First-principles data

Crystal & Symmetry & Case & Method & Remark & Result \\
\hline
Al–ligand bond cleavage on Al-terminated γ-TiAl(110) (Al(CH$_{3}$CH(CH$_{2}$)CH$_{3}$)2Cl* → Al(CH$_{3}$CH(CH$_{2}$)CH$_{3}$)Cl* + CH$_{3}$CH(CH$_{2}$)CH$_{3}$*) & - & - & optB88-vdW//rev-vdW-DF2 & the same calculation in rev-vdW-DF2 missed its lab check; no saddle, as the path falls straight to the products; the top lies below the separated reactants or products & E$_{a}$ along the proposed path (from the adsorbed reactant) -0.11 eV; maximum energy along the proposed reaction path, relative to the gas-phase reactant -1.68 eV \\
V_O centre in the near-interface region of the Al$_{2}$O$_{3}$/4H-SiC(0001) system & - & 0.8 Å into the amorphous Al2O3 from interface 1, the Si face, (0001), of 4H-SiC against Al2O3, at a site bonded to 1 Al + 1 Si & HSE06 & one site in one model; shallow levels aren't counted; includes a wider rearrangement of the stack; a lower structure may be missing & stable charge state in the p-type limit (E$_{F}$ at the top of the 4H-SiC valence band) 2 e; stable charge state at the CBM of 4H-SiC 0.00 e \\
the aqueous cleavage of the Si-O bond of Si(OSiH3)(OH)2-OSiH3 (a cluster model of SiO2) by acetic acid & - & 3 further explicit waters, etchant at 1 mol/L, associative path & ωB97M-V/C-PCM//B3LYP-D4 & this method missed its lab check & effective activation Gibbs energy at 25 °C (maximum rise above the lowest preceding minimum, reactants included) 86.9 kJ mol⁻¹; log10 of the reaction rate per bond in 1/s from the Eyring equation at 25 °C with 1 M etchant -2.4 \\
cyclo-CH$_{2}$CHCHCHCHCH_ads at the Cu(111) surface & - & - & RPBE//rev-vdW-DF2 & the same calculation in rev-vdW-DF2 missed its lab check & formation energy referenced to gas-phase CH$_{4}$ and H$_{2}$ 8.28 eV \\
Si4O5N2 on Si(001) & - & N atom (bonded to 1 H at 1.03 Å and 3 Si at 1.78 to 1.84 Å; bonded to the added H; 4.0 Å into the amorphous Si4O5N2 from the interface) at interstitial H (charge +1; 4.9 Å into the amorphous Si4O5N2 from the interface) in a stack & HSE06 ΔSCF & atoms' shifts narrowly missed their lab check; one small model of the interface & N 1s BE shift vs. the same atom without the defect 3.27 eV \\
OH-terminated α-cristobalite SiO$_{2}$(101) bearing 4.9 single Si–OH groups per square nanometer & - & O atom (in C9H17HfN2O3; bonded to C and O) of the adsorbed product of the step O-Hf(C5H5)(NMe2)2* + O3 → O-Hf(NMe2)2(C5H5O3)* (earlier: HfCp(NMe2)3 binds at O-H and loses NMe2 as HNMe2), coverage 0.61 per nm² & r2SCAN+rVV10 & the product may have lower forms & d(O–C) 1.44 Å; interatomic distance between bonded O atoms 1.45 Å; z coordinate relative to the highest non-hydrogen atom of the slab without adsorbate 2.3 Å \\
β-Si3N4(0001) with 6.0 NH2 and 6.0 NH per nm² & - & reaction N-SiCl3* + N2H4 → N-SiCl2(NHNH2)* + HCl (co-reactant's ligand exchange; following N-H* + SiCl4 → N-SiCl3* + HCl; the grafted Si is bonded to one NH of the surface), 1.50 nm² cell & transition-state theory on rev-vdW-DF2//r2SCAN+rVV10 & r2SCAN+rVV10 missed its lab check on barriers; the products lie above the transition state & log10 of the rate constant in s⁻¹ from the adsorbed state at 300 °C 7.7; log10 of the rate constant in s⁻¹ from the adsorbed state at 400 °C 8.5 \\
the gas-phase reaction Al(N(CH3)2)2(CH3) → Al(N(CH3)2)(CH3) + N(CH3)2 & - & - & PBE0-D3(BJ) & not checked against measurements & 298 K enthalpy of reaction 359.5 kJ mol⁻¹; Δ$_{r}$S(298 K, 1 bar) 185 J/(mol K) \\
bond-breaking step that turns adsorbed CH$_{3}$CO into adsorbed CH$_{3}$C plus oxygen adatom on Al/Co-terminated CoAl(110) & - & - & rev-vdW-DF2 & not checked against measurements & reaction energy with each species adsorbed separately -0.76 eV \\
Si0.5Ge0.5(100)-(2×1), with one H on each dimer atom & - & reaction Si-H* + WF6 → Si-WF5* + HF (ligand exchange on a hydrogen-ended surface), 1.22 nm² cell & transition-state theory on RPBE//r2SCAN+rVV10 & not checked against measurements; a higher saddle may lie on the way; one random arrangement of the alloy & log10(rate/s⁻¹) per free site from the gas at 1 Torr, 100 °C -28.4; log10(rate/s⁻¹) per free site from the gas at 1 Torr, 200 °C -22.0; log10(rate/s⁻¹) per free site from the gas at 1 Torr, 300 °C -17.9; log10(rate/s⁻¹) per free site from the gas at 1 Torr, 400 °C -14.9 \\
clean (110) facet of W & - & tetrakis(ethylmethylamido)hafnium adsorbed on a full inhibitor layer of 3-hexyne (bound by hexyne → C6H9* + ½ H2; 3.4 per nm²), less one molecule per cell,, 1.48 nm² cell & transition-state theory on r2SCAN+rVV10 & not checked against measurements; with estimated vibrations & E$_{a}$(molecular desorption, 250 °C) in the Arrhenius rate law 0.89 eV; log10 of the pre-exponential for desorption of the adsorbed molecule without reaction, in s⁻¹, at 250 °C 20.4; log10 of the first-order rate constant for molecular desorption in s⁻¹ at 150 °C 9.8; log10 of the first-order rate constant for molecular desorption in s⁻¹ at 250 °C 11.9 \\
amorphous Ga-Zn mixed oxide with a molar Ga-to-Zn ratio of 5:1 & - & O atom (bonded to 3 Ga; to 2 Ga without the defect; 3.97 Å from the defect) at interstitial H (charge +1; as a hydroxyl; nearest metals Ga at 2.4 Å, Ga at 2.6 Å, Ga at 2.6 Å, Ga at 2.8 Å and Ga at 3.4 Å) & LAK on r2SCAN geometries & such values missed their lab check; a learned potential made the glass; includes a lasting rearrangement of the glass & oxygen-17 quadrupolar coupling C_Q 6.04 MHz \\
gas-phase fragmentation of IrH(PF$_{3}$)⁺ to H⁺ and neutral Ir(PF$_{3}$) & - & - & ωB97M-V//ωB97X-D3(BJ) & not checked against measurements; includes a large, rough spin-orbit shift & 0 K dissociation energy 8.28 eV \\
ZnO, layered hexagonal structure, planar layers (constrained) & - & clamped to the wurtzite phase's (0001) plane at +2% biaxial strain & r2SCAN+rVV10 & - & unit-cell volume per cation site 21.93 Å3; c/a axial ratio 1.422; average biaxial film stress σ$_{f}$ (compressive negative) -12.0 GPa \\
(10$\bar{1}$0)-oriented AlN whose outermost Al atoms each carry one OH and whose outermost N atoms each carry one H & - & - & r2SCAN ΔSCF on r2SCAN+rVV10 geometries & its lab check passed, but had no case like this; the surface is metastable, as it has a lower form & interior N 1s BE (depth ≈ 6 Å, vs. E$_{vac}$, one-point calibration to experiment) 401.78 eV \\
polar o-phase (Pca21) Hf$_{0.5}$Zr$_{0.5}$O$_{2}$ (110) film with 7 layers of metal ions and vacuum on both sides & - & polar axis c, Hf and Zr in alternate planes, bare & HSE06 on r2SCAN+rVV10 geometries & not checked against measurements & surface energy (mean of both faces) 1.68 J/m^2; total energy relative to the bulk m-phase (P21/c) 618.5 meV per cation; bulk energy of the parent phase with respect to monoclinic P21/c bulk 67.1 meV per cation; magnitude of the vacuum potential step across the slab 0.15 eV \\
6.25% Ce-substituted polar orthorhombic HfO$_{2}$ (Pca21) with layer-by-layer dopant filling of adjacent cation planes normal to b & - & stress-free, Hf30Ce2O64 cell & r2SCAN+rVV10 & not checked against measurements & orientationally averaged ε$_{∞}$ 4.88 \\
an isolated pair of neutral Li and Ni atoms & - & lowest electronic state found, head-on collision, by centre-of-mass energy & scalar-relativistic MP2 & not checked against measurements; less sure, as one determinant describes the pair poorly & apsis of the collision at 10 eV 1.041 Å \\
the reaction CH2C* → CH2* + C* on Si-terminated PtSi(011) (axes b < a < c) & - & - & rev-vdW-DF2 & this method missed its lab check; the surface itself rearranges & intrinsic activation energy of the surface step, from the adsorbed reactant 2.43 eV \\
rearranged form of hydroxylated hexagonal La2O3(0001), with OH, after replacing 10.0 OH per nm² by Cl & - & reaction OH(surface) + HCl(g) → Cl(surface) + H2O(g), 1.20 nm² cell & r2SCAN+rVV10 & not checked against measurements; a rebuilt layer, which a real surface needn't reach & integral reaction energy at this coverage, averaged from zero coverage -0.71 eV; average reaction energy from 7.5 per nm² to this coverage -0.55 eV \\
amorphous-phase In$_{2}$O$_{3}$ & - & O atom (bonded to 4 In at 2.12 to 2.40 Å), defect-free, quenched sample 4 & r2SCAN with semicore states & such values missed their lab check; a learned potential made the glass & oxygen-17 quadrupolar coupling C_Q 3.48 MHz \\
C on O's site in a stack of monoclinic HfO$_{2}$(001) between Ti$_{3}$AlC(001) electrodes & - & 1.5 Å from the electrode's outer plane at interface 1, at a site bonded to 2 Hf + 1 Ti, 7.5×10¹³ per cm² & PBEsol & one site in one model; the defect moves or rebonds away from this site; not checked against measurements & formation energy at the electrode Fermi level, referenced to graphite and molecular O$_{2}$ 4.49 eV \\
the gas-phase dissociative electron attachment e⁻ + CdI → Cd + I⁻ & - & - & r2SCAN-D4//ωB97X-D3(BJ) & not checked against measurements & minimum energy thermochemically required for the reaction at 0 K -1.80 eV \\
t-phase Hf$_{0.5}$Zr$_{0.5}$O$_{2}$ (space group P42/nmc) with 6.25 cation% Ti & - & clamped to the polar phase's (111) plane at -1% biaxial strain, in its own lowest orientation, one quasi-random Hf15Zr15Ti2O64 cell & HSE06 on r2SCAN+rVV10 geometries & not checked against measurements; the tetragonal cell is distorted, and is tetragonal only on average & calculated energy band gap (counting any defect levels) 5.14 eV \\
CH$_{2}$ on clean anatase TiO$_{2}$(101) & - & coverage 0.86 per nm², intact & r2SCAN+rVV10 & - & E$_{def}$,surf 0.89 eV; adsorbate preparation energy 0.13 eV; ΔE$_{int}$ of the deformed adsorbate and slab -3.95 eV; nonlocal correlation contribution to the adsorption energy (dispersion) -0.13 eV; change in zero-point energy upon adsorption 0.26 eV; ω$_{max}$ of the adsorbate (harmonic) 3150 cm^-1 \\
otherwise H-passivated Si(001)-(2×1) surface & - & band of the symmetric Sn-H stretch of SnH3 bonded to Ge (one mode per cell) at the reacting site after the step SnH4(g) → SnH3* + H* (at the two atoms of one dimer (bare Ge and bare Ge)), 2.4 nm² cell & PBEsol & not checked against measurements; the product may have lower forms & absolute IR intensity A per cell (E-field perpendicular to the surface) 40 km/mol \\
amorphous Ga-Zn mixed oxide with a molar Ga-to-Zn ratio of 1:2 & - & O atom (neighbours Ga at 1.82 Å (which has 4 O), Zn at 1.92 Å (4 O), Zn at 1.93 Å (4 O); 2.99 Å from the defect) at an O vacancy (charge 0; the missing O was bonded to 4 Zn; nearest metals Zn at 1.5 Å, Zn at 1.5 Å, Zn at 1.8 Å, Ga at 2.9 Å and Zn at 3.0 Å) & r2SCAN & such values missed their lab check; a learned potential made the glass & oxygen-17 quadrupolar coupling C_Q 4.30 MHz; quadrupole asymmetry parameter η 0.74 \\
periclase (MgO) & - & titanium-on-magnesium substitution next to a vacancy on the magnesium sublattice, in the lowest form on its migration path & HSE06 & not checked against measurements & Ω$_{rel}$ at q = 0 0.9 Å3 \\
pristine C54-TiSi$_{2}$(001) & - & reaction Si(nPr)(OMe)3 → C6H15O3Si* + H* (by C-H scission; Si(nPr)(OMe)3 = trimethoxy(propyl)silane), 1.57 nm² cell & rev-vdW-DF2//r2SCAN+rVV10 & r2SCAN+rVV10 missed its lab check on barriers; a lower, reacted state exists; includes a rearrangement of the surface; the slab has a lower form & surface reaction barrier starting from the adsorbed state 1.01 eV \\
a-InGaZnO$_{4}$ model prepared by cooling at 3 K/ps & - & In atom (bonded to 4 O; to 5 O without the defect; 3.42 Å from the defect) at an O vacancy holding two H (charge 0; as two H on metals; the missing O was bonded to 1 In, 1 Ga and 2 Zn; nearest metals Ga at 1.9 Å, Zn at 2.2 Å, In at 2.4 Å, Zn at 2.5 Å and Ga at 3.5 Å) & r2SCAN & not checked against measurements; a learned potential made the glass; with the core hole its sign may differ & ΔE$_{B}$(In 1s, initial state) with respect to the pristine-film In average -0.06 eV; In 1s binding energy shift without final-state effects, relative to the same atom in the absence of the defect 0.08 eV \\
N migration toward the Si-terminated (011) face of IrSi from below & - & axes b < a < c, 1.3 N atoms/nm², from its most stable site 2.15 to 4.3 Å deep to that up to 2.15 Å deep & r2SCAN+rVV10 + harmonic transition-state theory on rescaled rev-vdW-DF2 geometries and vibrations & not checked against measurements; a whole plane shifted sideways, so it may depend on the slab's size & log₁₀[k(200 °C)/s⁻¹] -2.6; log₁₀[k(300 °C)/s⁻¹] 0.1; log₁₀[k(400 °C)/s⁻¹] 2.1 \\
CuAl & C2/m & aluminum interstitial, cell with β = 125° & r2SCAN & not checked against measurements; its lowest form is Al on Cu's site plus Cu interstitial & saddle-point volume minus initial-state volume for a jump along c -2.8 Å3; harmonic TST attempt frequency (Vineyard) for hops along c 330 THz; absolute value of the imaginary vibrational frequency at the transition state for the jump along the c axis 2.8 THz \\